Calculated properties

tetragonal LaH₄ (I4/mmm) | r2SCAN+rVV10 | formation energy from the elements -0.31 eV per atom
rock-salt YP | r2SCAN+rVV10 | formation energy from the elements -1.89 eV per atom; vs experiment: formation enthalpy -73.7 kcal/mol, or -1.6 eV/atom (NaCl type)
monoclinic GaAlGeO₅ (C2/m) | DFT-HSE06 | formation energy from the elements -2.22 eV per atom
monoclinic KLiBe₂F₆ (P2₁) | r2SCAN+rVV10 | formation energy from the elements -3.38 eV per atom
tetragonal Mo₂MnB₂ (P4/mbm) | DFT-r2SCAN | formation energy from the elements -0.50 eV per atom
tetragonal Sr₂ZrTiO₆ (P4/mmm) | DFT-r2SCAN | formation energy from the elements -3.47 eV per atom
orthorhombic Sc₂Se₂BrCl (Pmm2) | HSE06+D3 | formation energy from the elements -2.05 eV per atom
tetragonal KNa₂Mg₂Sb₄ (P4/nmm) | DFT-r2SCAN | formation energy from the elements -0.51 eV per atom
hexagonal TlInSe₂ (P6₃/mmc) | DFT-r2SCAN | formation energy from the elements -0.65 eV per atom
trigonal LiBH₄ (P3m1) | DFT-PBE | formation energy from the elements -0.29 eV per atom; vs experiment: LiBH4 (Pnma): formation enthalpy -0.3296 eV/atom (298 K)
CaY3Pd4 (Im-3m) | DFT-r2SCAN | formation energy from the elements -0.83 eV per atom
C15 Laves phase TaV₂ | DFT-r2SCAN | formation energy from the elements -0.12 eV per atom
orthorhombic PbSc₂Se₄ (Pnma) | r2SCAN+rVV10 | formation energy from the elements -1.60 eV per atom
hexagonal LaB₂ (P6/mmm) | DFT-r2SCAN | formation energy from the elements -0.26 eV per atom
trigonal LuAsOI (P3̄m1) | rev-vdW-DF2 | formation energy from the elements -1.99 eV per atom
rhombohedral MgTiO₂ (R3m) | DFT-r2SCAN | formation energy from the elements -2.78 eV per atom
cubic AgSbSe₂ (Fd3̄m) | DFT-r2SCAN | formation energy from the elements -0.21 eV per atom; vs experiment: AgSbSe2 (Fm-3m): formation enthalpy -91 kJ/mol, or -0.236 eV/atom (298 K, EMF)
Co2Ni2Be3Ge (R-3m) | DFT-r2SCAN | formation energy from the elements -0.30 eV per atom
orthorhombic Sb₂O₃ (Pnma) | r2SCAN+rVV10 | formation energy from the elements -1.43 eV per atom; vs experiment: Sb4O6 (senarmontite, Fd-3m): formation enthalpy -344.3 kcal/mol, or -1.493 eV/atom (298 K)
tetragonal FeGa₃As₄ (P4̄m2) | r2SCAN+rVV10 | formation energy from the elements -0.26 eV per atom
CaSiH (R-3m) | r2SCAN+rVV10 | formation energy from the elements -0.54 eV per atom
trigonal Sr₂H₂S₃ (P3̄m1) | HSE06+D3 | formation energy from the elements -1.43 eV per atom
Na20Sr6Pt3 (P-3) | DFT-PBEsol | formation energy from the elements -0.16 eV per atom
1T-Li₂NiO₂ | DFT-r2SCAN | formation energy from the elements -1.65 eV per atom